DFT results

SiO2 (Cc), (010) surface, 8.7 Å film; DFT (PBEsol); mean nearest-neighbour (NN) spacing: 1.579 Å; separation of the film's two opposite outermost atomic planes: 7.283 Å; shortest interatomic distance: 1.538 Å
trigonal Co₂GaAl₂(11-20) surface (P3m1), 6.0 Å thin film; DFT (PBEsol); mean nearest-neighbour (NN) spacing: 2.376 Å; separation of the film's two opposite outermost atomic planes: 4.063 Å; shortest interatomic distance: 2.317 Å